DFT results

Compound, Space group, Case, Functional, Remark, Result
BiGa₂N₃, P3m1, -, PET-OMat-S (machine-learned potential), doubtful: the cell is unstable against strain in DFT, elastic constant C11 207.9 GPa; elastic constant C12 96.68 GPa; elastic constant C13 44.96 GPa; elastic constant C33 167.7 GPa; elastic constant C44 -61.38 GPa
PbZnS₂, P3m1, -, PET-OMat-S (machine-learned potential), -, elastic constant C11 65.97 GPa; elastic constant C12 26.68 GPa; elastic constant C13 19.00 GPa; elastic constant C33 46.73 GPa; elastic constant C44 -12.62 GPa
ReNiPt₄Ga₂, R3̄m, -, PET-OMat-S (machine-learned potential), -, elastic constant C11 249.9 GPa; elastic constant C12 184.7 GPa; elastic constant C13 149.7 GPa; elastic constant C33 191.2 GPa; elastic constant C44 7.46 GPa
CdPbO2, P4mm, -, DFT (LDA), doubtful: the cell is unstable against strain in DFT, elastic constant C11 65.05 GPa; elastic constant C12 96.49 GPa; elastic constant C13 22.57 GPa; elastic constant C33 27.71 GPa; elastic constant C44 4.60 GPa
CdZnO₂, P3m1, constrained to the MgZnO₂ lattice, BLYP, -, elastic constant C11 206.8 GPa; elastic constant C12 197.1 GPa; elastic constant C13 193.1 GPa; elastic constant C33 224.7 GPa; elastic constant C44 -49.91 GPa
tin dioxide (SnO₂), P4₂/nmc, -, PET-OMat-S+D3(BJ) (machine-learned potential), doubtful: the cell is unstable against strain in DFT, elastic constant C11 247.2 GPa; elastic constant C12 238.0 GPa; elastic constant C13 71.30 GPa; elastic constant C33 182.7 GPa; elastic constant C44 -16.06 GPa
GeSnO₄, P4̄m2, -, PET-OMAD-S (machine-learned potential), doubtful: the cell is unstable against strain in DFT, elastic constant C11 227.2 GPa; elastic constant C12 292.2 GPa; elastic constant C13 89.20 GPa; elastic constant C33 153.4 GPa; elastic constant C44 -36.86 GPa
GaSbSe₂Te, R3m, -, DFT (LDA), doubtful: the cell is unstable against strain in DFT, elastic constant C11 80.59 GPa; elastic constant C12 49.56 GPa; elastic constant C13 36.33 GPa; elastic constant C33 55.10 GPa; elastic constant C44 -0.84 GPa
PbTiN2, P4/nmm, -, PET-OMAD-S (machine-learned potential), -, elastic constant C11 220.9 GPa; elastic constant C12 127.0 GPa; elastic constant C13 83.15 GPa; elastic constant C33 218.0 GPa; elastic constant C44 -125.9 GPa
PdPtMn2, F-43m, -, MACE-MPA-0 (machine-learned potential), not the ground state, elastic constant C11 115.6 GPa; elastic constant C12 157.6 GPa; elastic constant C44 71.34 GPa
Ti₄FeS₈, F4̄3m, -, PET-OMat-S (machine-learned potential), -, elastic constant C11 50.97 GPa; elastic constant C12 63.31 GPa; elastic constant C44 -30.35 GPa
La₂CuP₂Se, P6̄m2, -, MACE-MPA-0 (machine-learned potential), -, elastic constant C11 61.56 GPa; elastic constant C12 29.01 GPa; elastic constant C13 36.63 GPa; elastic constant C33 113.3 GPa; elastic constant C44 -19.86 GPa
CsRbGeI₆, F4̄3m, -, DFT-PBEsol, doubtful, elastic constant C11 9.81 GPa; elastic constant C12 12.85 GPa; elastic constant C44 7.26 GPa
FeCoPd2, F-43m, -, PET-OMat-S (machine-learned potential), -, elastic constant C11 135.4 GPa; elastic constant C12 178.8 GPa; elastic constant C44 73.35 GPa
Ca₂HgB₂O₆, R3̄m, -, MACE-MPA-0 (machine-learned potential), -, elastic constant C11 138.4 GPa; elastic constant C12 104.8 GPa; elastic constant C13 45.69 GPa; elastic constant C33 162.1 GPa; elastic constant C44 3.20 GPa
zirconium silicate (ZrSiO₄), F4̄3m, constrained to the TiSiO₄ lattice, rigid-ion Morse (force field), -, elastic constant C11 205.6 GPa; elastic constant C12 256.5 GPa; elastic constant C44 -39.66 GPa